Computed values

According to transition-state theory on rev-vdW-DF2//r2SCAN+rVV10 (no better than guessing on published processes), the initial uptake of SiH2I2 after the inhibitor aniline (100 Pa; a full layer wherever it stays) on uncovered TiN(100) vs. amorphous Si$_3$N$_4$ functionalized with NH$_2$ at 4.3/nm² and NH at 4.3/nm² (precursor at 10 Pa) (remark: this method missed its lab check on sticking probabilities; first steps on ideal surfaces, not a film's selectivity; one patch of a glass that a learned potential made; the limits are for a further step that takes 1 s or no time; the slab has a lower form; this approach missed its lab check on selectivity; uptake on TiN(100) is rough) has a lower bound on log₁₀(r_TiN(100)/r_Si$_3$N$_4$) at 250 °C of -20.3, a lower bound on log₁₀(r_TiN(100)/r_Si$_3$N$_4$) at 400 °C of -18.2, a lower bound on log₁₀(r_TiN(100)/r_Si$_3$N$_4$) at 550 °C of -16.9, an upper estimate of the log10 relative uptake rate, TiN (100) versus Si$_3$N$_4$, at 250 °C of -11.5, an upper estimate of the log10 relative uptake rate, TiN (100) versus Si$_3$N$_4$, at 400 °C of -8.4 and an upper estimate of the log10 relative uptake rate, TiN (100) versus Si$_3$N$_4$, at 550 °C of -6.5.